DFT results

At the r2SCAN meta-GGA level, BaLaFeSnO6 in Pc (no spin) shows an energy difference E − E(FM start) of 1963 meV per Fe atom.
At the MACE-MPA-0 (machine-learned potential) level, C3Fe6N2 in No. 166 (remark: doubtful: it relaxed to a cell whose proportions differ from the given one's by over 8%) shows an average volume per atom of 9.4 A^3/atom.
At the r2SCAN+rVV10 level, CoGe2NiTi2 in No. 26 (fixed Ti2CoIrGe2 cell) shows a calculated electronic band gap of 0.00 eV.
According to PET-MAD-S 1.6+D3(BJ) (machine-learned potential), C2H5F6N2As in P21/c has a G_Hill of 7.17 GPa, a Hill-averaged Young's modulus of 19.00 GPa and a Hill-averaged Poisson ratio of 0.325.
According to DFT-LDA, GaHf3MnSb2Zr2 in No. 38 (ferromagnetic) has a magnetization M of 0.36 Bohr magnetons per atom.
According to PBEsol+DMFT, Cl3KMn in No. 221 (-2% (111) biaxial strain) has a largest lasting magnetic moment of any d shell in the paramagnetic regime of 4.845 Bohr magnetons and a maximum instantaneous local moment of a d shell of 4.861 Bohr magnetons.
At the HISS level, OPRuY in No. 129 ((001)-plane biaxial strain: +1%, cell clamped out of plane) shows a calculated electronic band gap of 0.00 eV.
At the WC level, TeZn in No. 194 (P = 6 GPa) shows a calculated electronic band gap of 0.00 eV. Experimentally, TeZn (F-43m) at ambient pressure has a band gap of 2.3 eV (bulk).
At the SG4 level, Ba2GaInO5 in No. 8 shows an average volume per atom of 15.9 A^3/atom.
According to HSE06 hybrid DFT, SrAg2Al2 in P4/nmm has an average volume per atom of 22.3 A^3/atom.
According to DFT-LDA, Ba4Ca2GeSnTe8 in No. 12 ([001]–[010] shear strain: +1.5%) has a calculated lowest direct bandgap of 1.624 eV.
At the r2SCAN+rVV10 level, CoPSe4 in C2/m shows an avg. NN distance at the Co site (6 neighbors) of 2.367 Å.